DFT results

## tetragonal ordered Ba0.5Ca0.5 (space group P4/mmm)
BLYP results
volume: 51.3 Å³ per atom

## monoclinic ordered PbSe0.5S0.25Te0.25 (space group Cm), +1% strain applied along the [001] axis
GGA-PBEsol results
volume: 29.0 Å³ per atom

## hexagonal ordered SrAg3Al1.5Ga0.5 (space group P-6m2)
r2SCAN meta-GGA results
density: 6.512 g/cm³
mean distance to the nearest neighbour: 2.813 Å
lattice constant a: 5.789 Å
lattice constant c: 8.551 Å
mean distance from Ga to its 6 nearest neighbours: 2.723 Å
mean distance from Al to its 6 nearest neighbours: 2.710 Å

## PdB (space group Cmcm)
DFT-LDA results
density of states within about 0.2 eV of the Fermi level: 0.322 states/eV per atom
mean Fermi velocity: 5.724 10⁵ m/s

## tetragonal RbLi2OCl (space group P4/mmm)
GGA-PBEsol results
hole mass (harmonic mean over directions): 1.597 m_e
shear modulus (Hill average): 16.92 GPa
Young's modulus (Hill average): 43.38 GPa
highest zone-centre vibration of the computed cell: 447.8 cm⁻¹
median energy of the optical transitions: 8.212 eV
Poisson's ratio (Hill average): 0.282

## tetragonal TiSiC2 (space group P-4m2), +0.8% strain applied along the [100] axis
GGA-PBEsol results
calculated smallest direct gap: 0.402 eV

## rhombohedral Mg4PdAg2 (space group R-3m)
GGA-PBEsol results
phonon-limited resistivity at 300 K: 6.8 μΩ cm

## hexagonal TaInS2 (space group P-6m2), +1.2% strain applied along the [0001] axis
HSEsol results
volume: 20.1 Å³ per atom

## monoclinic Ca2Ga3Zn (space group Cm)
GGA-PBEsol results
volume: 20.3 Å³ per atom

## tetragonal TaRh2Al3 (space group P4mm)
MACE-MPA-0 (machine-learned potential) results
bulk modulus: 178 GPa

## CuC2As3 (space group Cmcm)
DFT-LDA results
volume: 15.2 Å³ per atom

## monoclinic Ta2VCN2 (space group Cm), in the Ta2NbCN2 lattice
r2SCAN meta-GGA results
calculated band gap: 0.00 eV